Simulation summary

compound, space group, functional, remark, heat of formation [eV per atom]
In6WO12, R-3, SCAN, -, -1.95
Ag4Cr3MnO8, C2/m, PBE+U, -, -1.62
ordered GaP0.6As0.4, R3m, PET-OMat-S (machine-learned potential), -, -0.38
In6As2PSb3, P31m, r2SCAN, -, -0.27
Zr3C2, R3m, SCAN, -, -0.86
Au3Al2GaSe6, Cm, PBE, doubtful: it includes the strain energy of another functional's geometry, -0.32
tin nitride, I-43d, PBE, doubtful: it includes the strain energy of another functional's geometry, 0.37
Co2Li11, I-43m, SevenNet-l3i5 (machine-learned potential), not the ground state, 0.19